PbCd₃S₄ (Cm), +2% (100) biaxial strain | r2SCAN | volume per atom 26.7 A^3/atom